DFT results

Crystal; System; Functional; Remark; Result; experiment
cubic TiCaO3; -; GGA-PBE; -; "lowest optical phonon frequency at Γ (imaginary shown as negative) -144.9 cm⁻¹; ε_∞ (isotropic average) 6.288"; TiCaO3 (perovskite, Pnma): electronic permittivity = 6.3
ReSeTe; two-dimensional structure, on the lattice of WSeTe; SevenNet-l3i5 (machine-learned potential); doubtful: it relaxed to a cell whose proportions differ from the given one's by over 8%; lowest optical phonon frequency at Γ (imaginary shown as negative) 69.07 cm⁻¹; -
2H-InAs; +1% biaxial strain in the (11-20) plane, other dimensions held; GGA-PBEsol; -; lowest optical phonon frequency at Γ (imaginary shown as negative) 38.47 cm⁻¹; -
W2MoSe6; two-dimensional structure; PET-OMAD-S (machine-learned potential); -; lowest optical phonon frequency at Γ (imaginary shown as negative) 117.6 cm⁻¹; -